Computed values

According to r2SCAN with HSE06's shift, glassy Te31Ge29S24Se16 (remark: a learned potential made the glass) has a refractive index at 1550 nm of 3.079.